With r2SCAN+rVV10//rev-vdW-DF2, we obtain for cyclo[CH2CH2CH2CH2CH2CH2]* → cyclo[CH2CH2CH2CH2CH2CH]* + H* on Ru(0001) (remark: not checked against measurements) a reaction energy at infinite separation of the adsorbed species of -0.24 eV.
With r2SCAN+rVV10//rev-vdW-DF2, we obtain for SiH3SiH2* dissociation into SiH3* and SiH2* on Mo(110) (remark: not checked against measurements) a reaction energy at infinite separation of the adsorbed species of -1.89 eV.